Simulation summary

With PBEsol, we obtain for ordered Mg0.2Zn0.8S0.8Se0.2 (R3m) a harmonic average of the effective mass of holes over crystal directions of 0.403 m₀.
With r²SCAN, we obtain for Zr4PdPt3Ge4 (P-43m) a mean atomic volume of 19.5 Å^3/atom.
Calculations on MgLaNi2P2 (P-3m1) (-1.5% biaxial strain in the (11-20) plane) with MACE-MPA-0 (machine-learned potential) (remark: without LO-TO splitting) yield a maximum zone-center phonon frequency (no LO-TO splitting) of 311 cm^-1.
Calculations on Y3MoRu4 (P4/mmm) with TM yield a density of states within about 0.2 eV of the Fermi energy of 0.573 states/eV per atom.
Calculations on Zn5GaSn (P4/mmm) with PBEsol yield a mean atomic volume of 17.6 Å^3/atom.
Calculations on Pb6Se5Te (C2/m) with r²SCAN+SOC (remark: doubtful: it includes the strain energy of another functional's geometry) yield a ΔHf of -0.54 eV atom⁻¹.
Calculations on BeZnTe2 (R3m) (+4.5% biaxial strain in the (0001) plane) with PET-OMAD-S (machine-learned potential) yield an energy difference ΔE with respect to the unstrained lattice of 32.73 meV atom⁻¹ and an average of the two in-plane principal stresses (tension taken as positive) of 4.319 GPa.
Calculations on ordered HfSn0.5Si0.5O4 (Cmm2) with PBEsol yield a mean atomic volume of 11.2 Å^3/atom.
Calculations on MgHfRuCu (F-43m) with PBEsol yield an elastic stiffness c44 of 67.49 GPa, an unscreened plasma energy averaged over polarisation directions of 5.321 eV, a product of resistivity and electron mean free path, averaged over directions of 9.323 10⁻¹⁶ Ω m², a ν_VRH of 0.363, a longitudinal sound speed in the polycrystalline material of 4.529 km/s and a transverse elastic wave velocity in the polycrystal of 2.099 km/s.
Calculations on HfTi4S10 (C2/m) (+1.6% biaxial strain in the (001) plane, other dimensions held) with PBEsol0 yield a theoretical Eg (direct) of 1.682 eV.
Calculations on BiSeBr (P63mc) with vdW-DF-cx yield a mean atomic volume of 31.3 Å^3/atom.
With LDA, we obtain for ordered Ca2AsBr0.5I0.5 (R-3m) (+4.5% shear strain between [11-20] and [1-100]) an energy difference ΔE with respect to the unstrained lattice of 4.961 meV atom⁻¹ and a tangential stress of 1.274 GPa.
Calculations on MoOBr2I2 (C2/m) (+1.5% biaxial strain in the (001) plane, other dimensions held) with r²SCAN+rVV10 yield a theoretical E_gap of 0.00 eV.
With OFR2, we obtain for Zr5C2N3 (P-6m2) (on the lattice of Nb5C2N3) a density of states within about 0.2 eV of the Fermi energy of 0.458 states/eV per atom.
With SOGGA, we obtain for Bi3SbS4O4 (Amm2) a mean atomic volume of 17.9 Å^3/atom.
With PBEsol, we obtain for Sr2MgS3 (P-3m1) a lowest Γ-point phonon frequency excluding acoustic modes (imaginary reported as negative) of 91.04 cm^-1, an average high-frequency dielectric constant of 5.232, a directionally averaged long-wavelength refractive index of 2.287 and a signed birefringence (nε − nω) of 0.009.
With PET-OMAD-S (machine-learned potential), we obtain for Zr2Cd (I4/mmm) (remark: without LO-TO splitting) a maximum zone-center phonon frequency (no LO-TO splitting) of 168 cm^-1.
Calculations on Cs2Sb2SeTe3 (P1) with PBEsol yield a ΔHf of -0.52 eV atom⁻¹.
With HSE06, we obtain for MgSnCl6 (R-3) (remark: without LO-TO splitting) a maximum zone-center phonon frequency (no LO-TO splitting) of 317 cm^-1.
Calculations on LaTi2PdIr (I4mm) with r²SCAN (remark: without LO-TO splitting) yield a maximum zone-center phonon frequency (no LO-TO splitting) of 273 cm^-1.
With HSE06, we obtain for fluorite CaF2 (-0.75% uniaxial strain along [110]) a theoretical E_gap of 9.46 eV. When unstrained CaF2 (Fm-3m) is measured, the band gap is 12.6 eV.
Calculations on TaAu (P4/nmm) with r²SCAN yield a mean magnitude of the group velocity on the Fermi surface of 5.526 10⁵ m/s.
With PBEsol on HSE06 bands + SOC, we obtain for ScPdAs (F-43m) an isotropically averaged electron mobility μe at room temperature of 70.13 cm² V⁻¹ s⁻¹ and a directionally averaged hole mobility at room temperature of 943.4 cm² V⁻¹ s⁻¹.
Calculations on CsRb2AsF6 (R3) (on the lattice of CsRb2SbF6) with WC yield a theoretical E_gap of 4.84 eV.